DFT results

Within HSE06, the (11-20) surface of CGaHf2 (space group P63/mmc, no. 194) (8.1 Å film) is found to have a work function of 3.11 eV.